| compound | symmetry | functional | remark | result |
|---|---|---|---|---|
| Pb7S2SeTe4 | R3m | PET-MAD-S 1.6 (machine-learned potential) | - | shear modulus (Hill average) 22.75 GPa; Young's modulus (Hill average) 58.28 GPa; elastic constant C11 72.92 GPa; elastic constant C12 24.95 GPa; elastic constant C13 35.05 GPa; elastic constant C33 63.06 GPa |
| Ti7In | Fm-3m | PBEsol | - | shear modulus (Hill average) 46.98 GPa; Young's modulus (Hill average) 124.3 GPa; elastic constant C11 144.7 GPa; elastic constant C12 103.3 GPa; elastic constant C44 80.52 GPa; Poisson's ratio (Hill average) 0.323 |
| InGa3NAs3 | Cm | PET-OMAD-S (machine-learned potential) | - | shear modulus (Hill average) 34.11 GPa; Young's modulus (Hill average) 88.36 GPa; highest zone-centre vibration of the computed cell 498.1 cm⁻¹; energy of mixing from Ga4NAs3 and In4NAs3 in the Cm structure 49.32 meV/atom; Poisson's ratio (Hill average) 0.295; Vickers hardness (empirical estimate) 5.151 GPa |
| CaGa2Si2 | P63/mmc | PET-OMAD-S (machine-learned potential) | - | shear modulus (Hill average) 24.29 GPa; Young's modulus (Hill average) 63.94 GPa; elastic constant C11 101.6 GPa; elastic constant C12 44.57 GPa; elastic constant C13 41.83 GPa; elastic constant C33 70.97 GPa |
| TiNbSi | I4mm | MACE-MPA-0 (machine-learned potential) | - | shear modulus (Hill average) 63.48 GPa; Young's modulus (Hill average) 166.9 GPa; Poisson's ratio (Hill average) 0.315; longitudinal speed of sound in a polycrystal 6.331 km/s; transverse speed of sound in a polycrystal 3.291 km/s; elastic Debye temperature 435.6 K |
| KReCl6 | R-3 | PET-OMat-S (machine-learned potential) | doubtful: it relaxed to a cell whose proportions differ from the given one's by over 8% | shear modulus (Hill average) 2.19 GPa; Young's modulus (Hill average) 5.90 GPa; elastic constant C11 6.54 GPa; elastic constant C12 3.87 GPa; elastic constant C13 6.87 GPa; elastic constant C33 23.14 GPa |
| LaInSe2 | P21/m | PET-OMAD-S (machine-learned potential) | - | shear modulus (Hill average) 24.31 GPa; Young's modulus (Hill average) 62.82 GPa; Poisson's ratio (Hill average) 0.292; longitudinal speed of sound in a polycrystal 3.547 km/s; transverse speed of sound in a polycrystal 1.921 km/s; elastic Debye temperature 215.6 K |
| ordered Cd0.2Hg0.2Zn0.6Se | Imm2 | Stillinger-Weber (force field) | - | shear modulus (Hill average) 26.11 GPa; Young's modulus (Hill average) 68.39 GPa; Poisson's ratio (Hill average) 0.310; longitudinal speed of sound in a polycrystal 3.950 km/s; transverse speed of sound in a polycrystal 2.074 km/s; elastic Debye temperature 237.0 K |